DFT results

formula & space group & experiment & method & result \\
\hline
Y2S3 & P-3m1 & Y2S3 (monoclinic, P21/m): band gap 2.58 eV & LC-ωPBE & theoretical E$_g$ 7.37 eV \\
Ga3AlP2Sb2 & R3m & - & SevenNet-0 (machine-learned potential) & lowest zone-centre optic mode frequency (negative when imaginary) 29.48 cm⁻¹ \\